When tetragonal CuPd7Sb2 (I4/mmm, tetragonal) is calculated with DFT (r2SCAN), the n(Sb 5p) per atom summed over filled states is 3.2 and the antimony 5p band centre (filled states only, Fermi level at zero) is -4.28 eV.

When triclinic C13H13N3O3 (P-1, triclinic) is calculated with r2SCAN+rVV10, the n(C 2p) per atom summed over filled states is 2.7, the centroid of the occupied C 2p PDOS (E_VBM = 0) is -5.67 eV, the n(H 1s) per atom summed over filled states is 0.7, the centroid of the occupied H 1s PDOS (E_VBM = 0) is -6.32 eV, the n(O 2p) per atom summed over filled states is 4.3 and the centroid of the occupied O 2p PDOS (E_VBM = 0) is -4.63 eV.

When C8H6ClN3O2S4 (P-1) is calculated with r2SCAN+rVV10, the n(N 2p) per atom summed over filled states is 3.4, the centroid of the occupied N 2p PDOS (E_VBM = 0) is -4.03 eV, the n(S 3p) per atom summed over filled states is 3.4, the centroid of the occupied S 3p PDOS (E_VBM = 0) is -4.01 eV, the n(Cl 3p) per atom summed over filled states is 5.0 and the centroid of the occupied Cl 3p PDOS (E_VBM = 0) is -3.60 eV.

When orthorhombic ReSrKH9 (Pnma, orthorhombic) is calculated with DFT (r2SCAN), the n(K 3p) per atom summed over filled states is 6.0, the potassium 3p band centre (filled states only, Fermi level at zero) is -16.09 eV, the n(Re 5d) per atom summed over filled states is 6.1, the rhenium 5d band centre (filled states only, Fermi level at zero) is -6.16 eV, the n(H 1s) per atom summed over filled states is 1.2 and the hydrogen 1s band centre (filled states only, Fermi level at zero) is -6.31 eV.

We ran r2SCAN+U on V4OF11 (P1) and found that its n(V 3d) per atom summed over filled states is 2.9, its centroid of the occupied V 3d PDOS (E_VBM = 0) is -2.88 eV, its n(O 2p) per atom summed over filled states is 4.6, its centroid of the occupied O 2p PDOS (E_VBM = 0) is -3.85 eV, its n(F 2p) per atom summed over filled states is 5.6 and its centroid of the occupied F 2p PDOS (E_VBM = 0) is -5.10 eV.

We ran DFT (r2SCAN) on rhombohedral Pd6Ba2BAs (R-3m, rhombohedral) and found that its n(As 4s) per atom summed over filled states is 1.6, its arsenic 4s band centre (filled states only, Fermi level at zero) is -11.42 eV, its n(As 4p) per atom summed over filled states is 4.1 and its arsenic 4p band centre (filled states only, Fermi level at zero) is -3.34 eV.

When triclinic LaCaBaSbO6 (P-1, triclinic) is calculated with DFT (r2SCAN), the n(Sb 5s) per atom summed over filled states is 0.7, the centroid of the occupied Sb 5s PDOS (E_VBM = 0) is -6.85 eV, the n(Sb 5p) per atom summed over filled states is 1.1, the centroid of the occupied Sb 5p PDOS (E_VBM = 0) is -3.68 eV, the n(O 2p) per atom summed over filled states is 5.1 and the centroid of the occupied O 2p PDOS (E_VBM = 0) is -1.45 eV.

We ran r2SCAN+rVV10 on monoclinic Ba3PTe (P2_1/m, monoclinic) and found that its n(Te 5p) per atom summed over filled states is 5.4 and its tellurium 5p band centre (filled states only, Fermi level at zero) is -2.93 eV.

We ran DFT (r2SCAN) on BaYPt (P4/nmm) and found that its n(Ba 5p) per atom summed over filled states is 5.9, its barium 5p band centre (filled states only, Fermi level at zero) is -14.28 eV, its n(Y 4d) per atom summed over filled states is 2.2, its yttrium 4d band centre (filled states only, Fermi level at zero) is -2.12 eV, its n(Pt 5d) per atom summed over filled states is 9.1 and its platinum 5d band centre (filled states only, Fermi level at zero) is -3.37 eV.

When tetragonal Hf2La3N6 (I4/mmm, tetragonal) is calculated with DFT (r2SCAN), the n(La 5d) per atom summed over filled states is 1.3, the lanthanum 5d band centre (filled states only, Fermi level at zero) is -2.20 eV, the n(La 4f) per atom summed over filled states is 0.2, the lanthanum 4f band centre (filled states only, Fermi level at zero) is -1.42 eV, the n(Hf 5d) per atom summed over filled states is 2.1 and the hafnium 5d band centre (filled states only, Fermi level at zero) is -2.63 eV.

We ran DFT (r2SCAN) on Sc3Mo4 (I4/mmm) and found that its n(Sc 3d) per atom summed over filled states is 1.8, its scandium 3d band centre (filled states only, Fermi level at zero) is -1.35 eV, its n(Mo 4d) per atom summed over filled states is 5.4 and its molybdenum 4d band centre (filled states only, Fermi level at zero) is -2.01 eV.

When Rb3ThF7 (Cm) is calculated with DFT (r2SCAN), the n(F 2p) per atom summed over filled states is 5.6 and the centroid of the occupied F 2p PDOS (E_VBM = 0) is -0.72 eV.

When orthorhombic ScAuOSe (P222_1, orthorhombic) is calculated with DFT (r2SCAN), the n(Au 5d) per atom summed over filled states is 9.6, the centroid of the occupied Au 5d PDOS (E_VBM = 0) is -3.25 eV, the n(Sc 3d) per atom summed over filled states is 1.3, the centroid of the occupied Sc 3d PDOS (E_VBM = 0) is -4.19 eV, the n(O 2p) per atom summed over filled states is 5.0 and the centroid of the occupied O 2p PDOS (E_VBM = 0) is -4.58 eV.

When orthorhombic MoCeN3 (Pnma, orthorhombic) is calculated with DFT (r2SCAN), the n(Ce 5d) per atom summed over filled states is 1.5, the cerium 5d band centre (filled states only, Fermi level at zero) is -4.25 eV, the n(Ce 4f) per atom summed over filled states is 1.0, the cerium 4f band centre (filled states only, Fermi level at zero) is -1.84 eV, the n(Mo 4d) per atom summed over filled states is 3.8 and the molybdenum 4d band centre (filled states only, Fermi level at zero) is -4.64 eV.

We ran DFT (r2SCAN) on tetragonal CoFeCaGe2 (I-4m2, tetragonal) and found that its n(Fe 3d) per atom summed over filled states is 6.8, its iron 3d band centre (filled states only, Fermi level at zero) is -2.79 eV, its n(Co 3d) per atom summed over filled states is 7.9, its cobalt 3d band centre (filled states only, Fermi level at zero) is -2.01 eV, its n(Ge 4s) per atom summed over filled states is 1.5 and its germanium 4s band centre (filled states only, Fermi level at zero) is -9.19 eV.

When orthorhombic ZrSc8 (Fmm2, orthorhombic) is calculated with DFT (r2SCAN), the n(Sc 3d) per atom summed over filled states is 1.8, the scandium 3d band centre (filled states only, Fermi level at zero) is -0.92 eV, the n(Zr 4d) per atom summed over filled states is 3.4 and the zirconium 4d band centre (filled states only, Fermi level at zero) is -1.01 eV.

When tetragonal Ag4Hf (I4/m, tetragonal) is calculated with DFT (r2SCAN), the n(Hf 5d) per atom summed over filled states is 3.2, the hafnium 5d band centre (filled states only, Fermi level at zero) is -2.88 eV, the n(Ag 4d) per atom summed over filled states is 9.8 and the silver 4d band centre (filled states only, Fermi level at zero) is -5.68 eV.

When Y2NiPtAl4 (Amm2) is calculated with DFT (r2SCAN), the n(Al 3p) per atom summed over filled states is 2.3 and the aluminum 3p band centre (filled states only, Fermi level at zero) is -2.94 eV.

When tetragonal RuCrTa6 (I4/mmm, tetragonal) is calculated with DFT (r2SCAN), the n(Ta 5d) per atom summed over filled states is 4.0, the tantalum 5d band centre (filled states only, Fermi level at zero) is -2.12 eV, the n(Cr 3d) per atom summed over filled states is 5.3, the chromium 3d band centre (filled states only, Fermi level at zero) is -1.30 eV, the n(Ru 4d) per atom summed over filled states is 7.2 and the ruthenium 4d band centre (filled states only, Fermi level at zero) is -3.18 eV.

When tetragonal InZn2Pd2 (P4/mbm, tetragonal) is calculated with DFT (r2SCAN), the n(Pd 4d) per atom summed over filled states is 9.5, the palladium 4d band centre (filled states only, Fermi level at zero) is -3.28 eV, the n(Zn 3d) per atom summed over filled states is 10, the zinc 3d band centre (filled states only, Fermi level at zero) is -7.64 eV, the n(In 5s) per atom summed over filled states is 1.2 and the indium 5s band centre (filled states only, Fermi level at zero) is -6.39 eV.

We ran DFT (r2SCAN) on Sc2Ir2Ga3Al (Cm) and found that its n(Sc 3d) per atom summed over filled states is 1.7, its scandium 3d band centre (filled states only, Fermi level at zero) is -2.22 eV, its n(Ir 5d) per atom summed over filled states is 8.1, its iridium 5d band centre (filled states only, Fermi level at zero) is -2.90 eV, its n(Ga 4s) per atom summed over filled states is 1.1 and its gallium 4s band centre (filled states only, Fermi level at zero) is -6.99 eV.

When monoclinic C4H14Cl2N2 (P2_1/c, monoclinic) is calculated with r2SCAN+rVV10, the n(C 2p) per atom summed over filled states is 3.0, the centroid of the occupied C 2p PDOS (E_VBM = 0) is -4.28 eV, the n(H 1s) per atom summed over filled states is 0.6, the centroid of the occupied H 1s PDOS (E_VBM = 0) is -5.22 eV, the n(N 2p) per atom summed over filled states is 3.9 and the centroid of the occupied N 2p PDOS (E_VBM = 0) is -7.07 eV.

We ran DFT (r2SCAN) on triclinic Li3KGeO4 (P-1, triclinic) and found that its n(O 2p) per atom summed over filled states is 5.2 and its centroid of the occupied O 2p PDOS (E_VBM = 0) is -1.39 eV.

When C6H8Br2Cl4N4Pd (C2/c) is calculated with r2SCAN+rVV10, the n(H 1s) per atom summed over filled states is 0.6, the centroid of the occupied H 1s PDOS (E_VBM = 0) is -7.80 eV, the n(Br 4p) per atom summed over filled states is 4.9, the centroid of the occupied Br 4p PDOS (E_VBM = 0) is -2.97 eV, the n(Cl 3p) per atom summed over filled states is 5.5 and the centroid of the occupied Cl 3p PDOS (E_VBM = 0) is -2.10 eV.